Q: What does GGA-PBEsol give for the (010) surface of α-CsSO2F (space group Pnma) (12.6 Å film)?
A: The EA is 2.15 eV.